Calculated properties

At the B2GP-PLYP-D3(BJ)//ωB97X-D3(BJ) level, the gas-phase ion-pair formation e⁻ + GeCl3(NMe2) → GeCl3⁻ + NMe2⁺ (rearranged) + e⁻ (remark: not checked against measurements) shows a minimum energy thermochemically required for the reaction at 0 K of 5.08 eV. According to ωB97M-V//ωB97X-D3(BJ), the gas-phase ion-pair formation e⁻ + Ga(OH)(Me-amd)2 → Ga(Me-amd)2⁺ + OH⁻ + e⁻ (Me-amd: N,N'-dimethylacetamidinato) (remark: not checked against measurements) has a minimum energy thermochemically required for the reaction at 0 K of 7.02 eV. At the PBE0-D3(BJ)//ωB97X-D3(BJ) level, the gas-phase dissociative ionization e⁻ + W(CO)5(PMe3) → W(CO)4(PMe3) + CO⁺ + 2 e⁻ (remark: not checked against measurements) shows a minimum energy thermochemically required for the reaction at 0 K of 16.09 eV. At the B2GP-PLYP-D3(BJ)//ωB97X-D3(BJ) level, Cr(CO)$_{3}$⁻ formation through loss of neutral C$_{6}$H$_{6}$ in DEA to gaseous Cr(C$_{6}$H$_{6}$)(CO)$_{3}$ (remark: not checked against measurements; the double hybrid and the other functionals disagree; a ground state's spin is unsure) shows a minimum energy thermochemically required for the reaction at 0 K of 3.28 eV.